First-principles data

crystal  space group  case  theory  result  measured
GaInCuAgTe4  I-4  -  Boltzmann equation in r2SCAN  coherence fraction κ_C/(κ_P + κ_C) at 300 K from r2SCAN BTE calculations 2.31 %; r2SCAN anisotropy ratio (max/min) of the lattice thermal conductivity κ_L at 300 K 1.07; lattice thermal conductivity along the least conductive direction at 300 K (r2SCAN) 3.47 W m-1 K-1; average frequency-normalised phonon broadening at 300 K at the r2SCAN level 2.1 %; direction-averaged lattice contribution to the thermal conductivity at 300 K from Boltzmann transport theory at the r2SCAN level 3.64 W m-1 K-1  -
chalcopyrite CuAlS2  I-42d  -  DD-r2SCANH with spin-orbit coupling  calculated band gap 3.44 eV  band gap = 3.5 eV (chalcopyrite, 298 K)
CdCu2SiTeS3  Pmn2_1  -  r2SCAN meta-GGA  crystallographic density D_x 4.82 g/cm³; formation energy ΔE_cp relative to the most competing phases 47 meV atom⁻¹; cohesive energy per atom 3.59 eV atom⁻¹  -
Au4Pd2Sr  I4/mmm  (112) surface plane  r2SCAN meta-GGA  electron work function 4.16 eV  -
Cu2Se3  Fdd2  -  HSE06+D3  formation energy per atom 0.02 eV atom⁻¹  -
TiSc2O5  Pnma  -  HSE06 hybrid DFT  κ_L along the highest-κ_L direction (HSE06, 300 K) 7.29 W m-1 K-1  -
Ga2SrP2  R-3m  -  r2SCAN+rVV10  formation energy per atom -0.79 eV atom⁻¹  -
antiperovskite PdMn3N  Pm-3m  -  r2SCAN meta-GGA  formation energy per atom -0.55 eV atom⁻¹  -